MgSn3Zn2O6 (Pmm2, no. 25), Sn_i⁰ center, 24 atoms/cell; TASK; calculated widest gap near the Fermi level 0.689 eV; calculated gap between filled and empty levels 0.689 eV
B2 MnPd; AM05 (remark: not the ground state); density of states within about 0.4 eV of the Fermi level 0.579 states/eV per atom; spin polarisation near the Fermi level -47.13 %; largest spin moment on one atom 3.910 μB; vs expt.: MnPd (CuAuI type, P4/mmm): ordered moment = 4.4 μB (for Mn, 298 K, neutron diffraction)
Ta2MoFe (Fm-3m); PBEsol; volume 15.1 Å³/atom
HfTa2WSi2 (Fmm2, no. 42); HISS; density of states within about 0.4 eV of the Fermi level 0.416 states/eV per atom
Mg2Zr2Zn (I4/mmm); HSE06 (remark: doubtful: it includes the strain energy of another functional's geometry); energy of formation -0.08 eV/atom
silicon arsenide (SiAs), V_Si⁰ center (site 2 of 3) in a sheet, 36 atoms/cell; mBEEF; ionization energy 5.45 eV
YTi2Ga2 (I4/mmm), (100) surface, 8.0 Å film; HISS; net moment 0.68 μB/atom
PbSn2S3(11-20) surface (P-3m1, no. 164), 4.1 Å thick layer; HSE06; calculated band gap 2.06 eV